Computed values

| formula | symmetry | lab value | method | remark | formation energy [eV per atom] |
|---|---|---|---|---|---|
| Y3SbO6 | R-3, #148 | - | HSE06 | doubtful: it includes the strain energy of another functional's geometry | -3.0 |
| Cs2NaRhF6 | Fm-3m | - | HSE06 | - | -2.6 |
| RuPdNi2B2 | Fmm2, #42 | - | PBEsol | - | -0.1 |
| ZnAl2O4 | P-42m, #111 | ZnAl2O4 (cubic, Fd-3m): formation enthalpy -2067 kJ/mol | RPA@r2SCAN | doubtful: it includes the strain energy of another functional's geometry | -2.8 |
| Zr4C3P | R-3m, #166 | - | LDA | - | -1.1 |
| ordered CuTe0.5S0.5 | Cmc21, #36 | - | r2SCAN | - | -0.1 |
| NaAu5Zn | I-4m2, #119 | - | MACE-MPA-0 (machine-learned potential) | - | -0.2 |
| AlNbO4 | P2/c | - | TPSS | doubtful: it includes the strain energy of another functional's geometry | -2.9 |
| SrO4 | C2/c, #15 | - | OFR2 | doubtful: it includes the strain energy of another functional's geometry | -1.1 |
| ordered Sc0.6Ga0.4N | I-4m2, #119 | - | vdW-DF | doubtful: it includes the strain energy of another functional's geometry | -1.3 |
| C4H6O2Se2 | P-1, #2 | - | r2SCAN+D4 | - | -0.4 |
| Pb3Zn2Te5 | R-3m, #166 | - | r2SCAN | - | -0.4 |
| YFeSi | Pnma, #62 | - | WC | doubtful: it includes the strain energy of another functional's geometry | -0.6 |
| RuCo2PdNi4 | Pmmm, #47 | - | OFR2 | doubtful: it includes the strain energy of another functional's geometry | 0.1 |
| CaCdGe2As4 | P1 | - | LDA | doubtful: it includes the strain energy of another functional's geometry | -0.2 |
| ScHfBi | I4/mmm, #139 | - | optPBE-vdW | - | -0.4 |